Calculated properties

According to PBEsol+SOC, rutile vanadium dioxide (+2% uniaxial strain along [110]) has a magnetic moment of 0.33 μB/atom.